Calculated properties

Calculations on amorphous W50B40Ir10 with r²SCAN (remark: a learned potential made the glass; this method failed its lab check) yield a total thermal conductivity λ at T = 100 K of 1.74 W/(m·K), a total thermal conductivity λ at T = 150 K of 2.47 W/(m·K), a total thermal conductivity λ at T = 200 K of 3.17 W/(m·K), a total thermal conductivity λ at T = 250 K of 3.87 W/(m·K), a total thermal conductivity λ at T = 400 K of 6.02 W/(m·K) and a total thermal conductivity λ at T = 500 K of 7.48 W/(m·K).
Calculations on melt-quenched amorphous W–Ni–Si (58 at.% W, 28 at.% Ni and 14 at.% Si) with r²SCAN (remark: a learned potential made the glass; this method failed its lab check) yield a total thermal conductivity λ at T = 100 K of 1.89 W/(m·K), a total thermal conductivity λ at T = 150 K of 2.70 W/(m·K), a total thermal conductivity λ at T = 200 K of 3.48 W/(m·K), a total thermal conductivity λ at T = 250 K of 4.25 W/(m·K), a total thermal conductivity λ at T = 400 K of 6.56 W/(m·K) and a total thermal conductivity λ at T = 500 K of 8.12 W/(m·K).
With r²SCAN, we obtain for glassy W–Ta–B–N (53 at.% W, 5 at.% Ta, 37 at.% B and 5 at.% N) (remark: a learned potential made the glass; this method failed its lab check) a total thermal conductivity λ at T = 600 K of 8.91 W/(m·K).
With r²SCAN, we obtain for amorphous Ni63Ti21P16 (remark: a learned potential made the glass; this method failed its lab check) a total thermal conductivity λ at T = 600 K of 8.69 W/(m·K).
With r²SCAN, we obtain for glassy titanium-silicon (60 at.% Ti and 40 at.% Si) (remark: a learned potential made the glass; this method failed its lab check) a total thermal conductivity λ at T = 600 K of 7.88 W/(m·K).
With r²SCAN, we obtain for melt-quenched amorphous W–Cu (77 at.% W and 23 at.% Cu) (remark: a learned potential made the glass; some cells are partly ordered; this method failed its lab check) a total thermal conductivity λ at T = 100 K of 2.10 W/(m·K), a total thermal conductivity λ at T = 150 K of 2.99 W/(m·K), a total thermal conductivity λ at T = 200 K of 3.84 W/(m·K), a total thermal conductivity λ at T = 250 K of 4.69 W/(m·K), a total thermal conductivity λ at T = 400 K of 7.22 W/(m·K) and a total thermal conductivity λ at T = 500 K of 8.93 W/(m·K).
With r²SCAN, we obtain for glassy W–Ni–B–P (33 at.% W, 25 at.% Ni, 17 at.% B and 25 at.% P) (remark: a learned potential made the glass; this method failed its lab check) a total thermal conductivity λ at T = 600 K of 7.39 W/(m·K).
Calculations on melt-quenched amorphous Cu–Y–Ti (64 at.% Cu, 23 at.% Y and 13 at.% Ti) with r²SCAN (remark: a learned potential made the glass; this method failed its lab check) yield a total thermal conductivity λ at T = 600 K of 9.72 W/(m·K).
With r²SCAN, we obtain for melt-quenched amorphous Ti–Zr–W–B (32 at.% Ti, 26 at.% Zr, 24 at.% W and 18 at.% B) (remark: a learned potential made the glass; this method failed its lab check) a total thermal conductivity λ at T = 600 K of 9.04 W/(m·K).
Calculations on amorphous W52Zr48 with r²SCAN (remark: a learned potential made the glass; this method failed its lab check) yield a total thermal conductivity λ at T = 600 K of 10.5 W/(m·K).
With r²SCAN, we obtain for melt-quenched amorphous titanium-calcium (60 at.% Ti and 40 at.% Ca) (remark: a learned potential made the glass; the alloy has partly unmixed; this method failed its lab check) a total thermal conductivity λ at T = 100 K of 1.62 W/(m·K), a total thermal conductivity λ at T = 150 K of 2.28 W/(m·K), a total thermal conductivity λ at T = 200 K of 2.92 W/(m·K), a total thermal conductivity λ at T = 250 K of 3.54 W/(m·K), a total thermal conductivity λ at T = 400 K of 5.41 W/(m·K) and a total thermal conductivity λ at T = 500 K of 6.68 W/(m·K).
Calculations on melt-quenched amorphous W–Hf–Ni (51 at.% W, 39 at.% Hf and 10 at.% Ni) with r²SCAN (remark: a learned potential made the glass; some cells are partly ordered; this method failed its lab check) yield a total thermal conductivity λ at T = 100 K of 1.97 W/(m·K), a total thermal conductivity λ at T = 150 K of 2.76 W/(m·K), a total thermal conductivity λ at T = 200 K of 3.53 W/(m·K), a total thermal conductivity λ at T = 250 K of 4.29 W/(m·K), a total thermal conductivity λ at T = 400 K of 6.59 W/(m·K) and a total thermal conductivity λ at T = 500 K of 8.15 W/(m·K).
With r²SCAN, we obtain for melt-quenched amorphous Nb–Ge (78 at.% Nb and 22 at.% Ge) (remark: a learned potential made the glass; this method failed its lab check) a total thermal conductivity λ at T = 600 K of 10.5 W/(m·K).
With r²SCAN, we obtain for melt-quenched amorphous W–B (63 at.% W and 37 at.% B) (remark: a learned potential made the glass; this method failed its lab check) a total thermal conductivity λ at T = 100 K of 1.87 W/(m·K), a total thermal conductivity λ at T = 150 K of 2.67 W/(m·K), a total thermal conductivity λ at T = 200 K of 3.46 W/(m·K), a total thermal conductivity λ at T = 250 K of 4.23 W/(m·K), a total thermal conductivity λ at T = 400 K of 6.56 W/(m·K) and a total thermal conductivity λ at T = 500 K of 8.15 W/(m·K).
Calculations on amorphous Ni57Zn43 with r²SCAN (remark: a learned potential made the glass; some cells are partly ordered; this method failed its lab check) yield a total thermal conductivity λ at T = 100 K of 3.87 W/(m·K), a total thermal conductivity λ at T = 150 K of 5.59 W/(m·K), a total thermal conductivity λ at T = 200 K of 7.20 W/(m·K), a total thermal conductivity λ at T = 250 K of 8.74 W/(m·K), a total thermal conductivity λ at T = 400 K of 13.2 W/(m·K) and a total thermal conductivity λ at T = 500 K of 16.0 W/(m·K).
Calculations on melt-quenched amorphous nickel-palladium (70 at.% Ni and 30 at.% Pd) with r²SCAN (remark: a learned potential made the glass; some cells are partly ordered; this method failed its lab check) yield a total thermal conductivity λ at T = 100 K of 4.74 W/(m·K), a total thermal conductivity λ at T = 150 K of 6.91 W/(m·K), a total thermal conductivity λ at T = 200 K of 8.99 W/(m·K), a total thermal conductivity λ at T = 250 K of 11.0 W/(m·K), a total thermal conductivity λ at T = 400 K of 16.8 W/(m·K) and a total thermal conductivity λ at T = 500 K of 20.4 W/(m·K).
With r²SCAN, we obtain for melt-quenched amorphous W–Al–Zr (58 at.% W, 21 at.% Al and 21 at.% Zr) (remark: a learned potential made the glass; this method failed its lab check) a total thermal conductivity λ at T = 600 K of 9.27 W/(m·K).
Calculations on glassy Zr–N (63 at.% Zr and 37 at.% N) with r²SCAN (remark: a learned potential made the glass; some cells are partly ordered; this method failed its lab check) yield a total thermal conductivity λ at T = 100 K of 1.35 W/(m·K), a total thermal conductivity λ at T = 150 K of 1.89 W/(m·K), a total thermal conductivity λ at T = 200 K of 2.39 W/(m·K), a total thermal conductivity λ at T = 250 K of 2.87 W/(m·K), a total thermal conductivity λ at T = 400 K of 4.30 W/(m·K) and a total thermal conductivity λ at T = 500 K of 5.26 W/(m·K).
With r²SCAN, we obtain for melt-quenched amorphous Ni–Zr–Ti (64 at.% Ni, 19 at.% Zr and 17 at.% Ti) (remark: a learned potential made the glass; some cells are partly ordered; this method failed its lab check) a total thermal conductivity λ at T = 600 K of 9.38 W/(m·K).
With r²SCAN, we obtain for melt-quenched amorphous nickel-zirconium (50 at.% Ni and 50 at.% Zr) (remark: a learned potential made the glass; this method failed its lab check) a total thermal conductivity λ at T = 100 K of 1.96 W/(m·K), a total thermal conductivity λ at T = 150 K of 2.76 W/(m·K), a total thermal conductivity λ at T = 200 K of 3.51 W/(m·K), a total thermal conductivity λ at T = 250 K of 4.26 W/(m·K), a total thermal conductivity λ at T = 400 K of 6.47 W/(m·K) and a total thermal conductivity λ at T = 500 K of 7.95 W/(m·K).
Calculations on melt-quenched amorphous Mg–Zn–Ag (70 at.% Mg, 27 at.% Zn and 3 at.% Ag) with r²SCAN (remark: a learned potential made the glass; this method failed its lab check) yield a total thermal conductivity λ at T = 100 K of 5.40 W/(m·K), a total thermal conductivity λ at T = 150 K of 8.06 W/(m·K), a total thermal conductivity λ at T = 200 K of 10.7 W/(m·K), a total thermal conductivity λ at T = 250 K of 13.3 W/(m·K), a total thermal conductivity λ at T = 400 K of 21.1 W/(m·K) and a total thermal conductivity λ at T = 500 K of 26.3 W/(m·K).
With r²SCAN, we obtain for melt-quenched amorphous W–Nb–B (50 at.% W, 12 at.% Nb and 38 at.% B) (remark: a learned potential made the glass; this method failed its lab check) a total thermal conductivity λ at T = 100 K of 1.81 W/(m·K), a total thermal conductivity λ at T = 150 K of 2.56 W/(m·K), a total thermal conductivity λ at T = 200 K of 3.30 W/(m·K), a total thermal conductivity λ at T = 250 K of 4.04 W/(m·K), a total thermal conductivity λ at T = 400 K of 6.25 W/(m·K) and a total thermal conductivity λ at T = 500 K of 7.74 W/(m·K).
With r²SCAN, we obtain for melt-quenched amorphous calcium-magnesium (70 at.% Ca and 30 at.% Mg) (remark: a learned potential made the glass; this method failed its lab check) a total thermal conductivity λ at T = 600 K of 23.3 W/(m·K).
Calculations on melt-quenched amorphous Mo–Nb–Ni (50 at.% Mo, 32 at.% Nb and 18 at.% Ni) with r²SCAN (remark: a learned potential made the glass; some cells are partly ordered; this method failed its lab check) yield a total thermal conductivity λ at T = 600 K of 13.9 W/(m·K).
With r²SCAN, we obtain for amorphous Mo58N24Si12B6 (remark: a learned potential made the glass; this method failed its lab check) a total thermal conductivity λ at T = 600 K of 8.54 W/(m·K).
Calculations on melt-quenched amorphous Ti–Zr–Al (56 at.% Ti, 32 at.% Zr and 12 at.% Al) with r²SCAN (remark: a learned potential made the glass; some cells are partly ordered; this method failed its lab check) yield a total thermal conductivity λ at T = 600 K of 9.25 W/(m·K).
With r²SCAN, we obtain for melt-quenched amorphous Ni–Ta–P (56 at.% Ni, 28 at.% Ta and 16 at.% P) (remark: a learned potential made the glass; this method failed its lab check) a total thermal conductivity λ at T = 100 K of 1.65 W/(m·K), a total thermal conductivity λ at T = 150 K of 2.34 W/(m·K), a total thermal conductivity λ at T = 200 K of 3.00 W/(m·K), a total thermal conductivity λ at T = 250 K of 3.64 W/(m·K), a total thermal conductivity λ at T = 400 K of 5.59 W/(m·K) and a total thermal conductivity λ at T = 500 K of 6.91 W/(m·K).
With r²SCAN, we obtain for amorphous W60Si20N20 (remark: a learned potential made the glass; this method failed its lab check) a total thermal conductivity λ at T = 600 K of 7.31 W/(m·K).
Calculations on glassy Zr–Pd–N (58 at.% Zr, 8 at.% Pd and 34 at.% N) with r²SCAN (remark: a learned potential made the glass; some cells are partly ordered; this method failed its lab check) yield a total thermal conductivity λ at T = 600 K of 6.30 W/(m·K).
Calculations on melt-quenched amorphous nickel-niobium (60 at.% Ni and 40 at.% Nb) with r²SCAN (remark: a learned potential made the glass; this method failed its lab check) yield a total thermal conductivity λ at T = 100 K of 2.33 W/(m·K), a total thermal conductivity λ at T = 150 K of 3.31 W/(m·K), a total thermal conductivity λ at T = 200 K of 4.23 W/(m·K), a total thermal conductivity λ at T = 250 K of 5.12 W/(m·K), a total thermal conductivity λ at T = 400 K of 7.75 W/(m·K) and a total thermal conductivity λ at T = 500 K of 9.51 W/(m·K).
Calculations on amorphous La50Ti50 with r²SCAN (remark: a learned potential made the glass; the alloy has partly unmixed; this method failed its lab check) yield a total thermal conductivity λ at T = 100 K of 1.82 W/(m·K), a total thermal conductivity λ at T = 150 K of 2.61 W/(m·K), a total thermal conductivity λ at T = 200 K of 3.40 W/(m·K), a total thermal conductivity λ at T = 250 K of 4.20 W/(m·K), a total thermal conductivity λ at T = 400 K of 6.63 W/(m·K) and a total thermal conductivity λ at T = 500 K of 8.31 W/(m·K).
With r²SCAN, we obtain for melt-quenched amorphous Zr–Si (73 at.% Zr and 27 at.% Si) (remark: a learned potential made the glass; this method failed its lab check) a total thermal conductivity λ at T = 600 K of 8.72 W/(m·K).